Task: estimate the r2SCAN+U result for Li2CrF4 (Immm).
Answer: density 2.77 g/cm³

Task: estimate the HSE06 result for Al6C3N2 (R-3m).
Answer: theoretical least direct gap 1.27 eV

Q: What does HSE06 give for NaSnSb (P63mc)?
A: The theoretical least direct gap is 0.65 eV and the density is 4.55 g/cm³.

Q: What does r2SCAN+U give for triclinic MgCrP2O7 (P-1)?
A: The density is 3.25 g/cm³ and the energy above competing phases is 110 meV/atom.

Task: estimate the PBE result for tetragonal GdScSb (P4/nmm).
Answer: formation energy -0.87 eV/atom

Q: What does r2SCAN give for tetragonal Mg3Ti6C2N7 (I4_1/a)?
A: The volume is 9.8 Å³/atom.

Q: What does HSE06 give for tetragonal RbCdICl2 (P4/mbm)?
A: The theoretical least direct gap is 2.88 eV.

Task: estimate the r2SCAN+U result for RbCuFeF7 (C2).
Answer: volume 13.9 Å³/atom

Task: estimate the r2SCAN result for orthorhombic NbCoC (Pnma).
Answer: formation energy -0.16 eV/atom

Task: estimate the PBE result for TiNbCo (Fmmm).
Answer: density 7.29 g/cm³, energy above competing phases 44 meV/atom, cohesive energy 5.99 eV/atom and states at Fermi level 1.31 per eV per atom

Task: estimate the r2SCAN result for tetragonal YRh2Ga2 (I4/mmm).
Answer: formation energy -0.88 eV/atom

Q: What does r2SCAN give for BaRh3B2 (P6/mmm)?
A: The net magnetic moment is 0.00 μB/atom.